Calculated properties

HSE06 gives Si6P3H11 (P1, triclinic) a theoretical smallest direct gap of 4.39 eV.